First-principles data

* TaWN2 (space group P-3m1): DFT (PBE) mean atomic volume 10.6 Å3/atom
* GaScN2 (space group C2/m): PET-MAD-S 1.6+D3(BJ) (machine-learned potential) mean atomic volume 10.3 Å3/atom
* Pb2BiNbO6 (space group Pmm2): DFT (PBEsol) mean atomic volume 16.7 Å3/atom
* MgZn3O4 (space group I-42m): PET-OMat-S (machine-learned potential) mean atomic volume 12.3 Å3/atom